Computed values

CH2OH adsorbed on Ru(0001) precovered with 3.1 Me-amd per nm² (1.59 nm² cell, Me-amd: N,N'-dimethylacetamidinate) was studied in RPBE//rev-vdW-DF2 (remark: the same calculation in rev-vdW-DF2 missed its lab check on clean surfaces; the clean surface's cell may differ in width), where its change in adsorption energy from the clean surface (positive if weaker) equals 1.01 eV.